Computed values

With PBE+U, we obtain for CoGe2Mg3O8 (P21/c, monoclinic) an atomic volume of 11 Å^3/atom.
With PET-OMat-S (machine-learned potential), we obtain for cubic CaTiO3 (Pm-3m) a GH of 101.2 GPa, a VRH-averaged elastic modulus E of 254.0 GPa, a single-crystal elastic constant C11 of 325.8 GPa, a single-crystal elastic constant C12 of 96.90 GPa, a single-crystal elastic constant C44 of 93.16 GPa and a ν_VRH of 0.256. Measurements on CaTiO3 (perovskite, Pnma) find a shear modulus of 104 GPa (isotropic aggregate value) and a Poisson's ratio of 0.25.
Calculations on Cd3Pd (Pm-3m, cubic) (using the ZrCd3 cell parameters) with DFT (PBEsol) yield a bulk elastic modulus of 47 GPa.
Calculations on RhCo3Si4 (R3) with DFT (PBE) yield a lowest Γ-point phonon frequency excluding acoustic modes (imaginary reported as negative) of 151.0 cm⁻¹.
With DFT (PBEsol), we obtain for GeSc2Se2Te2 (P1, triclinic) a relative energy E_rel (reference: Imm2 ordering) of 30.70 meV per atom.
Calculations on RuCo5 (P2/m) (+1% uniaxial strain along [010]) with DFT (PBE) yield a DOS within ~0.2 eV of EF of 1.416 states/eV per atom, a spin polarization near the Fermi level of -43.84 %, a largest atomic spin magnetic moment of 1.747 Bohr magnetons, a strain energy of 0.948 meV per atom and a uniaxial stress σ (positive in tension) of 2.570 GPa.
Calculations on F3N3Sb4 (C2/m, monoclinic) (at 3 GPa) with PET-MAD-S 1.6 (machine-learned potential) yield an atomic volume of 15 Å^3/atom.
Calculations on Mg5Se2Te3 (Cm) with DFT (PBE) yield a hole eff. mass (directional harmonic avg.) of 0.704 m₀.
Calculations on AsBrCaMg (Pmm2, orthorhombic) (at 1 GPa) with DFT (PBE) yield a longest center-to-vertex distance in the Ca coordination polyhedron of 2.886 angstrom and a (V − V0)/V0 of -4.709 %.
Calculations on cubic NZr with PBE+D2 yield a DOS within ~0.2 eV of EF of 0.337 states/eV per atom and an average Fermi velocity of 10.09 10⁵ m/s.
Calculations on Ga2TeSe (P-6m2) with SevenNet-0+D3(BJ) (machine-learned potential) yield an atomic volume of 27 Å^3/atom.
Calculations on Rh (Fm-3m) with r2SCAN meta-GGA yield a bulk elastic modulus of 282 GPa. Experimentally, it has a bulk modulus of 270.4 GPa (300 K).
Calculations on Cl6K2W (Fm-3m, cubic) (+1% (001) biaxial strain) with r2SCAN meta-GGA yield an atomic volume of 26 Å^3/atom.
With DFT (PBEsol), we obtain for F5LiNa4 (R-3m, rhombohedral) (uniaxial [0001] strain of +1%) an average strain perpendicular to the loading direction of -0.260 %.
Calculations on 4H-CSi (at 10 GPa) with DFT (PBEsol) (remark: doubtful: the pseudopotential, basis or grid may have caused an error) yield a lowest Γ-point phonon frequency excluding acoustic modes (imaginary reported as negative) of 184.7 cm⁻¹.
Calculations on Al3GaSb4 (P-4m2, tetragonal) with DFT-LDA yield a GH of 30.54 GPa, a VRH-averaged elastic modulus E of 77.58 GPa, a single-crystal elastic constant C11 of 103.0 GPa, a single-crystal elastic constant C12 of 23.93 GPa and a single-crystal elastic constant C13 of 42.09 GPa.